formula & theory & remark & reaction energy for separately adsorbed reactants and products [eV] \\
\hline
dissociation of adsorbed CH$_2$CHCCH into adsorbed CH$_2$CHCC and H on Cu(111) & RPBE//rev-vdW-DF2 & not checked against measurements & 0.26 \\